Crystal; Symmetry; Case; Method; Remark; Result
trigonal TaZrS2Te2; P3m1, no. 156; -; BEEF-vdW; -; DOS within ~0.4 eV of EF 0.481 states/eV per atom
Zr6RuBi2; P31m; neutral Ru-on-Bi antisite, 27-atom cell; HSEsol; -; DOS within ~0.4 eV of EF 0.731 states/eV per atom
PbZr2C MAX phase; -; -; HISS; -; DOS within ~0.4 eV of EF 0.350 states/eV per atom
TiMnCrO6; P312; -; DFT (LDA); not the ground state; "DOS within ~0.4 eV of EF 0.415 states/eV per atom; spin polarisation near the Fermi level 67.36 %; max. atomic spin moment ms 2.315 Bohr magnetons"
monoclinic GaFe8Hf3; Cm, no. 8; -; DFT-PBEsol; -; "DOS within ~0.4 eV of EF 0.853 states/eV per atom; spin polarisation near the Fermi level -2.38 %; max. atomic spin moment ms 1.764 Bohr magnetons"
cubic BiZr6Sb; Pm-3, no. 200; arsenic-on-bismuth substitution, substituted fraction x = 1/4; DFT (LDA); -; DOS within ~0.4 eV of EF 1.320 states/eV per atom
Ti2Ta; P21/m; -; SG4; -; DOS within ~0.4 eV of EF 1.436 states/eV per atom
BaSrRhGe; R3m; neutral N interstitial, 28-atom cell; r2SCAN+SOC; -; DOS within ~0.4 eV of EF 0.859 states/eV per atom